Simulation summary

With r²SCAN, we obtain for Ti$_{6}$CrBi$_{2}$ [P-62m, hexagonal] an electrons per atom (filled shells, Bi 6p) of 3.8 and a band centre from the Fermi level (filled shells, Bi 6p) of -3.75 eV.

Calculations on C$_{10}$H$_{18}$N$_{2}$O$_{2}$ [P-1, triclinic] with r2SCAN+rVV10 yield an electron mass (at 6° from [111]) of 8.2 m_e, an electron mass (at 21° from the normal to the bc plane) of 10 m_e and an electron mass (at 21° from [01−1]) of 31 m_e.

Calculations on Tl$_{2}$BaCeF$_{8}$ [Pmmm, orthorhombic] with HSE06 yield a calculated band gap of 2.12 eV.

Calculations on FeNpTiO$_{6}$ [P4$_{2}$nm, tetragonal] with r2SCAN+U yield a volume of 11.8 Å³/atom.